Calculated properties

We ran rev-vdW-DF2//r2SCAN+rVV10 on the etch step (*Si)2(*SiH)Si• + BCl3(g) → (*Si)2(*SiH)SiCl + BCl2(g) (the dangling bond taking Cl from BCl3) on Si(100)-(2×1), with one H on each dimer atom (1.18 nm² cell) (remark: not checked against measurements) and found that its adsorption energy of the pre-reaction complex (negative if exothermic) is -0.62 eV, its reaction energy ΔEr (free reactants → free products) is 0.84 eV, its reaction energy before product desorption (relative to isolated reactants) is 0.61 eV and its desorption energy E_des of the volatile product is 0.23 eV.
When the reaction SiH2Cl2(g) + NH2* → NH(SiH2Cl)* + HCl(g) (exchange with a surface group; the two bonds swap partners) at a surface In atom on otherwise H-covered InN(0001) (H on three top atoms in four, a neighbouring In bears H, 1.30 nm² cell) is calculated with rev-vdW-DF2//r2SCAN+rVV10 (remark: not checked against measurements; the surface rearranged as it relaxed), the precursor-state adsorption energy before reaction (negative = bound) is -0.55 eV, the net reaction energy including product desorption, from separated reactants to separated products is 0.08 eV, the energy of the adsorbed products relative to the separated reactants, before desorption is -0.08 eV and the energy of desorption of the gaseous product is 0.16 eV.
When the etch step CH3F(g) → CH3 (on 1 O) + F (on 2 Ga), with the surface's Ga-O parted (CH3F breaking its C-F bond) on bare β-Ga2O3(010) (1.37 nm² cell) is calculated with rev-vdW-DF2//r2SCAN+rVV10 (remark: not checked against measurements; the surface is metastable, as it has a lower form), the adsorption energy of the pre-reaction complex (negative if exothermic) is -0.70 eV and the reaction energy from separated reactants to product is -1.88 eV.
When the etch step SF4(g) → F (on 1 Ti) + SF3 (on 1 O) (SF4 breaking its S-F bond) on anatase TiO2 (101) surface without adsorbates (1.16 nm² supercell) is calculated with r2SCAN+rVV10 (remark: not checked against measurements; the adsorbed state has already changed a bond), the adsorption energy of the pre-reaction complex (negative if exothermic) is -1.14 eV.